GaIn2AsSb2 in Imm2, (0 1 0) surface, d_slab = 8.6 Å
functional: r2SCAN
vacuum work function: 4.69 eV

breithauptite (NiSb) in P6_3/mmc, (10-10) surface, d_slab = 3.4 Å
functional: PBE
vacuum work function: 4.86 eV